At the HSE06 hybrid DFT level, the point defect Cr_Mn in full-Heusler MnFe2Si (1 out of 8) (remark: doubtful: the cell isn't fully relaxed) shows a density of states N(E) averaged over approximately E_F ± 0.4 eV of 0.152 states/eV per atom, a degree of spin polarisation around E_F of 97.95 %, a total magnetic moment per cell of 23 μ_B and a maximum spin magnetic moment on a single atom of 3.698 μ_B.
At the mBEEF level, a Fr2Zn2Te3(010) slab (C2/m, No. 12) (6.7 Å thick film) (remark: doubtful: the cell's symmetry or starting geometry may have kept it from a lower structure) shows an ionization potential (IP) of 4.3 eV.
According to mBEEF, Bi substituting for Li in ferroelectric LiNbO3 (R3c) (1 in 8) (remark: doubtful: the moment doesn't fit the electron count, so bands are partly filled on this k-mesh) has a total magnetic moment per cell of 0.741 μ_B and a maximum spin magnetic moment on a single atom of 0.111 μ_B.
According to r2SCAN meta-GGA, the point defect Te_P (site 1 of 2) in In2NP (P3m1, No. 156) (1 out of 8) has a ΔE_sub of 0.5 eV.
According to LAK, Mg2TeS (Cm) has a formation energy referenced to the P63mc phases of MgTe and MgS of 69.46 meV/atom.
At the HSE06 hybrid DFT level, the point defect V_N (q = 0) (next to 3 Mg, 2 Nb and 1 Zr) in Mg4ZrNb3N8 (R-3m, No. 166) (32-atom supercell, elemental reference states) (remark: doubtful: it includes the strain energy of another functional's geometry) shows a ΔE_f of 3.1 eV.
According to GGA-PBEsol, a Nb2RuCo3(10-10) slab (P63/mmc, No. 194) (12.4 Å thick film) has a density of states N(E) averaged over approximately E_F ± 0.2 eV of 1.339 states/eV per atom, a degree of spin polarisation around E_F of 0.19 % and a maximum spin magnetic moment on a single atom of 0.253 μ_B.
According to r2SCAN meta-GGA, a neutral Cl-on-Au antisite in AuOCl (R-3) (36-atom cell, from the pure elements) has a ΔE_f of 2.5 eV.
According to MACE-MPA-0 (machine-learned potential), PtCo2NiIrAl5 (Cm, No. 8) has a B_0 of 193 GPa.
At the vdW-DF3-opt1 level, a CsSnFBr2(010) slab (P21/m, No. 11) (13.1 Å thick film) (remark: doubtful: the cells may differ in a second way, such as a distortion that only some of them made, so their differences needn't come from the stated change) shows an ionization potential (IP) of 5.6 eV.
According to vdW-DF-cx, Cd substituting for Zn (site 1 of 2) in CrZn6 (I4/mmm) (1 in 24) (remark: doubtful: it includes the strain energy of another functional's geometry) has a ΔE_sub of 0.5 eV.
According to r2SCAN meta-GGA, ordered HfTa0.5Nb1.5WSi2 (Pm, No. 6) has a B_0 of 208 GPa.